r²SCAN+rVV10 run on rhombohedral NaPb2InCl6 (R3, #146) finished: absolute value of the nuclear quadrupole coupling constant of indium = 22.4 MHz, highest In NQR frequency = 3.74 MHz